Simulation summary

HSE06 hybrid DFT gives CuPd2Sn (space group Fm-3m) a lowest zone-center optical phonon frequency (negative if imaginary) of 124.3 cm^-1. GGA-PBEsol predicts that Pd3MgO6 (space group Cmmm) has a lowest zone-center optical phonon frequency (negative if imaginary) of 154.5 cm^-1, a Tr(κL)/3 at room temperature of 29.32 W m-1 K-1 and an average lattice thermal conductivity of the isotopically pure crystal at room temperature of 30.80 W m-1 K-1. SevenNet-l3i5 (machine-learned potential) predicts that SrCu2O2 (space group I41/amd) has a lowest zone-center optical phonon frequency (negative if imaginary) of 66.48 cm^-1. HSE06 hybrid DFT gives Ti3Ge (space group I4/mmm) a lowest zone-center optical phonon frequency (negative if imaginary) of 176.2 cm^-1. r2SCAN meta-GGA gives SrHfO3 (space group Cmcm) (on the lattice of SrPtO3) a lowest zone-center optical phonon frequency (negative if imaginary) of 55.98 cm^-1, a mean clamped-ion dielectric constant of 4.146 and an isotropically averaged refractive index n(λ → ∞) of 2.036. GGA-PBEsol gives Sc2Tl2SSe3 (space group P3m1) a lowest zone-center optical phonon frequency (negative if imaginary) of 35.28 cm^-1. GGA-PBEsol gives InCu5Sn2 (space group Amm2) a lowest zone-center optical phonon frequency (negative if imaginary) of 56.03 cm^-1. HISS predicts that Na2CsNbO4 (space group I-42m) (-1% biaxial strain in the (001) plane) has a lowest zone-center optical phonon frequency (negative if imaginary) of 94.03 cm^-1.